Formula & Symmetry & System & Functional & Remark & Substitution energy [eV] \\
\hline
cadmium(II) sulfide & P3̄m1, no. 164 & antimony-on-cadmium substitution, substitution level 1/18 & SevenNet-0 (machine-learned potential) & - & 0.92 \\
GeSi₅C₆ & P3m1, no. 156 & nitrogen-on-carbon substitution (site 6 of 6), substitution level 1/24 & DFT (PBE) & - & 0.21 \\
Cd₂HgSeTe₂ & P3m1, no. 156 & bismuth-on-selenium substitution, substitution level 1/4 & revPBE & doubtful: it includes the strain energy of another functional's geometry & 2.20 \\
Au₃Cu₅Sn₈ & P2/m, no. 10 & indium-on-tin substitution (site 3 of 4), substitution level 1/16 & DFT (PBEsol) & - & -0.01 \\
TiMoN₂ & P6̄, no. 174 & tungsten-on-molybdenum substitution (site 1 of 3), substitution level 1/9 & DFT (r2SCAN) & - & 0.18 \\
ordered In₀.₂₅Ga₀.₇₅Te & P3m1, no. 156 & iron-on-gallium substitution (site 1 of 3), substitution level 1/12 & PET-OMat-S+D3(BJ) (machine-learned potential) & - & 1.71 \\
HfZrSnS₆ & P3m1, no. 156 & lanthanum-on-zirconium substitution, substitution level 1/4 & MACE-MPA-0+D3(BJ) (machine-learned potential) & - & 0.94 \\
NbMo₃As₄ & Pm, no. 6 & germanium-on-arsenic substitution (site 1 of 4), (001) biaxial strain ε∥ = -1% (ordered-cell indexing), 1 of 16 sublattice sites & DFT (PBEsol) & - & 0.43 \\
mitrofanovite Pt₃Te₄ & - & phosphorus-on-tellurium substitution (site 2 of 2), substitution level 1/16 & PBE+D3(BJ) & - & 0.73 \\
ordered MoS₀.₂₅Se₁.₇₅ & P3m1, no. 156 & arsenic-on-selenium substitution (site 3 of 7), substitution level 1/21 & MACE-MPA-0+D3(BJ) (machine-learned potential) & - & 1.27 \\
rhombohedral tetraaluminium tricarbide & - & nitrogen-on-carbon substitution (5-fold site), +1.5% biaxial strain in the (0001) plane, 1/12 doping & DFT (PBEsol) & - & -1.63 \\
A15 Nb₃Ga & - & silicon-on-gallium substitution, substitution level 1/8 & DFT (PBEsol) & - & -0.79 \\